3C-SiC crystal (F-43m) with 3.0×10²¹ indium atoms per cubic centimeter incorporated on 6.25% of its carbon sites, neutral dopants arranged periodically, fixed undoped r2SCAN cell, without spin-orbit interaction by LAK on r²SCAN geometries (remark: not checked against measurements; the valence band edge is ill-defined) → calculated mean energy of the minority-spin In p level in the gap (above the valence band edge) 1.67 eV, calculated bottom of the minority-spin In p level in the gap (above the valence band edge) 1.18 eV, calculated top of the minority-spin In p level in the gap (above the valence band edge) 2.12 eV, filling of the minority-spin In p level in the gap 66 %, share on In of the minority-spin In p level in the gap 31 %